Simulation summary

1. CH3NCH2* dissociation to CH3NCH* + H* at the (111) surface of copper: r2SCAN+rVV10//rev-vdW-DF2 (remark: the same calculation in rev-vdW-DF2 missed its lab check) activation barrier from the adsorbed reactant 0.98 eV, energy of the transition state relative to the gas-phase reactant -0.01 eV
2. the aqueous conversion of [Zn(C2H6O7P2)(H2O)4] (octahedral, singlet, ligand bound by 2 phosphoryl O, protonated at alcohol O and phosphoryl O ×2) to [Zn(C2H6O7P2)(H2O)3] (trigonal bipyramidal, singlet, ligand bound by 2 phosphoryl O, protonated at alcohol O and phosphoryl O ×2), balanced by liquid water; ligand, in any protonation state: 1-hydroxyethane-1,1-diphosphonate: LC-ωPBE-D3(BJ)/SMD//B3LYP-D4 with no outer waters (remark: not checked against measurements) standard Gibbs energy change at 25 °C -10.5 kJ/mol
3. bond scission in MoO(OH)Cl* to give MoOCl* and OH* on a β-Mo2N(001) slab terminated by Mo and N atoms: optB88-vdW//rev-vdW-DF2 (remark: this method puts whole depositions too far uphill) reaction energy (each species adsorbed separately) 0.15 eV
4. amorphous Ga2O3, O atom (neighbours Ga at 1.88 Å (which has 5 O), Ga at 1.92 Å (5 O), Ga at 1.96 Å (5 O)), defect-free, quenched sample 4, 1 eV broadening, energy scale calibrated to ZnO's measured peak: r2SCAN with a full core hole (remark: not checked against measurements; a learned potential made the glass) peak cross-section of the O K-edge absorption (1st of 2 peaks) 1.18 Mb, peak cross-section of the O K-edge absorption (2nd of 2 peaks) 0.82 Mb
5. the aqueous cleavage of the Si-Si bond of SiH(OH)-SiH2 in the ring SiH(OH)(SiH2)4 (a cluster model of amorphous silicon) by OH⁻, 3 further explicit waters, etchant at 1 mol/L, direct path with no adduct: ωB97M-V/SMD//B3LYP-D4 (remark: this method missed its lab check; a lower path may exist) gas-phase electronic part of the Gibbs energy barrier at 25 °C 90.7 kJ/mol, continuum solvation part of the Gibbs energy barrier at 25 °C -11.9 kJ/mol, zero-point part of the Gibbs energy barrier at 25 °C -5.9 kJ/mol, thermal enthalpy part of the Gibbs energy barrier at 25 °C -2.7 kJ/mol, entropic (-TΔS) part of the Gibbs energy barrier at 25 °C 5.1 kJ/mol
6. atomic H adsorbed on Al-terminated θ-CuAl2(001) precovered with 21.9 Cu per nm², 1.46 nm² surface supercell: rev-vdW-DF2 (remark: the surface itself rearranges; the layer rearranges into a lower form than its reference; an adsorbed state may be short-lived; the layer is metastable) net Bader charge on the adsorbate -0.31 e, work function change on adsorption 0.11 eV, highest harmonic wavenumber of the adsorbate 1097 cm-1
7. zinc-blende SiGe (F-43m), Ca migration by the interstitial mechanism, an ordered alloy, path: the lowest for long-range travel, charge +2: hybrid DFT (HSE06) (remark: not checked against measurements) lowest principal value of the saddle's elastic dipole less the ground state's orientation average (positive if it expands the crystal) -8.1 eV, middle principal value of the saddle's elastic dipole less the ground state's orientation average (positive if it expands the crystal) 7.8 eV, highest principal value of the saddle's elastic dipole less the ground state's orientation average (positive if it expands the crystal) 7.8 eV
8. dication [FeBr(H2O)5]²⁺ in water, octahedral, S = 5/2: B3LYP-D4/C-PCM with no outer waters highest harmonic wavenumber 3802 cm-1
9. the gas-phase protolysis Pt(acac)2 + N2H4 → Pt(NH2NH)(acac) + Hacac, Hacac: acetylacetone (enol), acac: acetylacetonate: r2SCAN-D4//ωB97X-D3(BJ) (remark: the same calculation in ωB97M-V missed its lab check on activation energies; the saddle lies below the separated products) activation enthalpy at 298 K (from separated reactants, singlet path) 63.2 kJ/mol
10. conversion of adsorbed NH2 and adsorbed oxygen into adsorbed NH and adsorbed OH on Al/Sc-terminated Al3Sc(111): r2SCAN+rVV10//rev-vdW-DF2 (remark: not checked against measurements) reaction energy (each species adsorbed separately) 0.52 eV
11. the aqueous reaction CH3C(O)OOH + Ge(OH)(GeH3)2(SiH3) → CH3COOH + Ge(OH)(GeH3)(SiH3)(OGeH3), undissociated molecules at 1 mol/L in pure water, no explicit solvent: ωB97M-V/SMD//B3LYP-D4 (remark: checked against only a few measurements) Gibbs energy of reaction at 25 °C -365.5 kJ/mol, electronic energy of reaction -371.2 kJ/mol
12. free-standing ZrO2 slab (parent phase: polar orthorhombic Pca21, orientation: (001), cation layers: 4), P ∥ c, F⁻(ads) on the P+ face and substitutional F_O on the P− face, 1 of each per 27 Å² cell: one-shot HSE06 on r2SCAN+rVV10 orbitals and geometries (remark: not checked against measurements; the k-mesh can miss a band edge) ionisation energy (polarization's positive face) 7.00 eV, ionisation energy (polarization's negative face) 8.13 eV, electron affinity (polarization's positive face) 2.24 eV, electron affinity (polarization's negative face) 3.36 eV, calculated band gap (counting any surface states) 4.8 eV
13. the reaction SiH2F* → SiH2* + F* on Mo(110): rev-vdW-DF2 F-Si distance in the transition state (breaking bond) 2.25 Å, magnitude of the transition state's imaginary frequency (rigid slab) 201 cm-1, net Bader charge on the adsorbate in the transition state -0.82 e, zero-point correction to the forward barrier 0.03 eV
14. an adatom of In on free-standing monolayer 1T-HfS2: hybrid DFT (HSE06) (remark: the defect holds the carrier little better than the perfect sheet does; such values missed their lab check) transition level above valence band (+2/+1) -0.48 eV, transition level below conduction band (+2/+1) 2.67 eV, transition level relative to the vacuum level (+2/+1) -7.54 eV
15. fluorine substituting for oxygen in amorphous indium gallium zinc oxide (In:Ga:Zn = 2:1:2), site: O, original coordination: 2 Zn (1.93, 1.93 Å) + 2 In (2.16, 2.22 Å), Fermi level: CBM, reference states: ½F2 and ½O2: DD-PBE0 (remark: a learned potential made the glass; not checked against measurements; one site in one model; includes a lasting rearrangement of the glass) formation energy (charge -1) 0.79 eV
16. Si(100)-(2×1):F with one F on each dimer atom, etch step (*Ge)(*Si)SiF2 + HF(g) → (*Si)SiF3 + *GeH (HF breaking the Si-Ge back bond; once the site has reacted with 1 F2; Ge in place of one of the site's Si neighbours), surface unit cell of 1.18 nm²: rev-vdW-DF2//r2SCAN+rVV10 (remark: r2SCAN+rVV10 missed its lab check on barriers) activation barrier (from the adsorbed state) 1.30 eV, transition-state energy (relative to the separated reactants) 1.02 eV, reverse barrier 1.99 eV, overall barrier (largest rise from any state to a later one) 1.30 eV
17. antipolar orthorhombic HfO2 (space group Pbca) in which gadolinium substitutes for 3.12% of the cations and fluorine for 1.56% of the anions, cell and ions relaxed to zero stress, single Hf31GdO63F SQS cell: HSE06 on r2SCAN+rVV10 geometries (remark: not checked against measurements; 4f levels left out) calculated band gap (counting any defect levels) 6.0 eV
18. wurtzite AlN with C on 2.08% of the anion sites and O on 2.08% of the anion sites, stress-free, Al48CN46O cell: DFT (r2SCAN) (remark: the same calculation in r2SCAN+rVV10 missed its lab check) electromechanical coupling kt² 5.3 %
19. a vacancy of N at the 180° domain wall on (11-20) in wurtzite AlN, the armchair inversion boundary, charge +3, one defect per 107 Å² of wall: r2SCAN on r2SCAN+rVV10 geometries (remark: not checked against measurements; uncorrected for its images' field, which can attract the wall) binding energy to the wall (positive if they attract) 0.288 eV, size of its energy difference between the two domains 0.000 eV
20. aqueous cleavage of the Si-N bond of SiCl(OH)2-NHSiH3 (a cluster model of nitride with leftover Cl) by H3PO4, 3 extra explicit H2O, [etchant] = 1 M, associative pathway: ωB97M-V/C-PCM//B3LYP-D4 (remark: this method missed its lab check; the change with temperature is unreliable; ωB97M-V's Si-N barriers are far below those from measured etch rates) log10 of the Eyring rate per bond in s⁻¹ (80 °C, 1 mol/L of etchant) 5.9, log10 of the Eyring rate per bond in s⁻¹ (160 °C, 1 mol/L of etchant) 5.1
21. gaseous WF4, name: tungsten tetrafluoride: binary-encounter-Bethe (BEB) theory on Hartree-Fock orbitals with an ωB97M-V threshold (remark: not checked against measurements; Hartree-Fock's electronic state may differ from DFT's) electron-impact ionization rate coefficient (Maxwellian electrons, kT = 2 eV) 9.2e-17 m³/s, electron-impact ionization rate coefficient (Maxwellian electrons, kT = 3 eV) 7.3e-16 m³/s, electron-impact ionization rate coefficient (Maxwellian electrons, kT = 5 eV) 5.2e-15 m³/s, electron-impact ionization rate coefficient (Maxwellian electrons, kT = 10 eV) 3.3e-14 m³/s
22. wurtzite GaN (P63mc), Sb on Ga's site, neutral, 1e20 defects/cm³, averaged over directions: r2SCAN + T-matrix and Boltzmann transport (remark: this method missed its lab check) lattice thermal conductivity at 200 K 121 W/(m K), lattice thermal conductivity at 400 K 71.1 W/(m K), lattice thermal conductivity at 600 K 53.6 W/(m K)
23. amorphous Al2O3 surface bearing 7.2 OH groups per nm², reaction O-H* + Mo(PhEt)2 → O-Mo(PhEt)(PhEt·H)* (Mo(PhEt)2 = bis(ethylbenzene)molybdenum) at a full inhibitor layer of ethanol (bound by EtOH + OH* → C2H5O* + H2O; 5.4 per nm²), less one molecule per cell,, A = 1.11 nm², P = 10 Pa: transition-state theory on rev-vdW-DF2//r2SCAN+rVV10 (remark: not checked against measurements; a spectator ligand has slipped on or left its metal; an unconfirmed saddle; crowded by its periodic images; one patch of a glass that a learned potential made; the product can fall back, so it assumes a further step that takes 1 s; the slab has a lower form; with estimated vibrations) log10 of the net rate per site in s⁻¹, ignoring competing reactions (150 °C) -37.2, log10 of the net rate per site in s⁻¹, ignoring competing reactions (250 °C) -33.2, log10 of the net rate per site in s⁻¹, ignoring competing reactions (350 °C) -30.5
24. amorphous indium zinc oxide with an atomic In:Zn ratio of 1:3, In atom (bonded to 5 O; 3.96 Å from the defect) at interstitial H (charge -1; as H on metal; nearest metals Zn at 1.6 Å, Zn at 1.9 Å, In at 2.7 Å, Zn at 2.9 Å and Zn at 2.9 Å): LAK on r2SCAN geometries (remark: such values missed their lab check, which had only other elements; a learned potential made the glass; usually not the lowest form at this charge; includes a lasting rearrangement of the glass) quadrupole coupling C_Q of ¹¹⁵In -116 MHz
25. reaction Al(CH3CH(CH3)O)(N(CH3)2)2* → Al(N(CH3)2)2* + CH3CH(CH3)O* on Al-terminated Al3Ti(110): harmonic transition-state theory on r2SCAN+rVV10//rev-vdW-DF2 (remark: the same calculation in rev-vdW-DF2 missed its lab check on barriers) log10 of the forward rate constant in s⁻¹ (200 °C) 5.2, log10 of the forward rate constant in s⁻¹ (300 °C) 6.6, log10 of the forward rate constant in s⁻¹ (400 °C) 7.6, log10 of the backward rate constant in s⁻¹ (300 °C, per site at unit coverages) 5.5, log10 of the reaction probability per collision from the gas (300 °C) 0.0
26. reaction ReOF4(g) + e⁻ → ReF4(g) + O⁻(g): PBE0-D3(BJ)//ωB97X-D3(BJ) (remark: not checked against measurements) thermochemical threshold energy at 0 K 4.75 eV
27. gaseous RuMeCl2, name: dichloro(methyl)ruthenium: binary-encounter-Bethe (BEB) theory on Hartree-Fock orbitals with an ωB97M-V threshold (remark: not checked against measurements; Hartree-Fock's electronic state may differ from DFT's) electron-impact ionization rate coefficient (Maxwellian electrons, kT = 2 eV) 3.7e-16 m³/s, electron-impact ionization rate coefficient (Maxwellian electrons, kT = 3 eV) 3e-15 m³/s, electron-impact ionization rate coefficient (Maxwellian electrons, kT = 5 eV) 1.9e-14 m³/s, electron-impact ionization rate coefficient (Maxwellian electrons, kT = 10 eV) 9.9e-14 m³/s
28. amorphous oxide with a metal composition of In:Ga:Zn = 3:2:1, O atom (of a hydroxyl; neighbours Ga at 1.89 Å (which has 3 O), In at 2.13 Å (6 O); H at 1.008 Å; 1.01 Å from the defect) at an O vacancy holding two H (charge +2; as one H on metal and a hydroxyl; the missing O was bonded to 2 In, 1 Ga and 1 Zn; nearest metals Ga at 1.9 Å, Zn at 2.4 Å, In at 2.7 Å, In at 3.0 Å and In at 3.7 Å): HSE06 ΔSCF on r2SCAN geometries (remark: a learned potential made the glass; without the cell's charged background, about 0.2 eV higher per unit of positive charge) core-level O 1s binding-energy shift (relative to its element's mean in the defect-free film) 1.58 eV
29. acid dissociation [Cr(H2PO4)(H2O)5]²⁺ ⇌ [Cr(HPO4)(H2O)5]⁺ + H⁺ in water, ligand, in any protonation state: phosphate: ωB97M-V/SMD//B3LYP-D4 with 12 explicit outer waters (remark: this method missed its lab check; the method's mean absolute error on like measurements is 1.6 log units) pKa at 25 °C -1.1, standard Gibbs energy of reaction at 25 °C -6.5 kJ/mol
30. ZrSi2 (Cmcm), interstitial Zr: RPBE (remark: the same calculation in r2SCAN missed its lab check on diffusion in compounds; a lower path may exist) migration barrier (along c) 0.53 eV, activation energy of diffusion, formation plus migration (along c, stoichiometric crystal at 300 °C) 6.33 eV, saddle-point energy relative to the unreconstructed defect (along c) 0.53 eV
31. Cl on the Ni site at the coincidence interface between NiAl(110) and O-terminated α-quartz SiO2(0001), most stable site, solute coverage 1 atom per 1.74 nm², 15:8 coincidence cell, 30° rotation, SiO2 strained 2.9% and 0.8%: DFT (r2SCAN) (remark: an idealized interface, with no sites tried inside the SiO2; the partner has distorted) shortest Cl-Ni distance from the solute 2.25 Å, shortest Cl-Al distance from the solute 2.39 Å, shortest Cl-O distance from the solute 2.86 Å, Bader charge of the Cl solute -0.78 e, Voronoi volume of the Cl solute 19.2 Å³
32. β-Si3N4(0001) surface terminated with 6.0 NH2 and 6.0 NH per nm², band of the symmetric N-H stretch of NH2 bonded to Hf and Si (one mode per cell) at the reacting site after the step N-H* + Hf(NMe2)4 → N-Hf(NMe2)3* + HNMe2, 1.5 nm² supercell: r2SCAN+rVV10 (remark: the product may have lower forms) mean length of the stretching bonds 1.017 Å, Cartesian force constant between the bond's two atoms (along the bond) 39.7 eV/Å²